Simulation summary

Sb2O2Se in I4/mmm
functional: r2SCAN
remark: doubtful: the gap is so narrow that the bands may be inverted
hole effective mass (harmonic mean over directions): 0.465 m₀

Al3AsSb2 in Pmm2
functional: r2SCAN
hole effective mass (harmonic mean over directions): 0.303 m₀

Rb2LuGaBr5Cl in #1
functional: HSE06
remark: doubtful
hole effective mass (harmonic mean over directions): 0.849 m₀

CaMgPd2O6 in Amm2
functional: r2SCAN
remark: doubtful
hole effective mass (harmonic mean over directions): 2.394 m₀

silver copper aluminum telluride (AgCuAl2Te4) in #121
functional: PBEsol
hole effective mass (harmonic mean over directions): 0.205 m₀
GH: 20.51 GPa
aggregate Young's modulus Y (VRH): 54.65 GPa
elastic modulus C11: 71.62 GPa
elastic modulus C12: 46.58 GPa
elastic modulus C13: 45.08 GPa

lanthanum indium silver sulfide (La2In3AgS8) in #44
functional: MVS
hole effective mass (harmonic mean over directions): 1.263 m₀

rubidium copper gold oxide (Rb2CuAuO4) in #38
functional: WC
remark: doubtful
hole effective mass (harmonic mean over directions): 2.160 m₀

CsScTe2 in Ama2
functional: PBEsol
hole effective mass (harmonic mean over directions): 1.572 m₀
GH: 3.26 GPa
aggregate Young's modulus Y (VRH): 8.50 GPa
Hill-averaged Poisson ratio: 0.301
aggregate compressional wave velocity VP: 1.742 km/s

Co4Sb3AsS4 in P1
functional: optB88-vdW+U
remark: doubtful
hole effective mass (harmonic mean over directions): 0.358 m₀

Pb2ZnO2I2 in #12
functional: LDA
hole effective mass (harmonic mean over directions): 0.818 m₀
GH: 21.56 GPa
aggregate Young's modulus Y (VRH): 55.19 GPa
Hill-averaged Poisson ratio: 0.280

Mg2S3O in #4
functional: LDA
hole effective mass (harmonic mean over directions): 0.935 m₀

V4Co4Si3Ge in #215
functional: PBEsol
remark: doubtful
hole effective mass (harmonic mean over directions): 0.683 m₀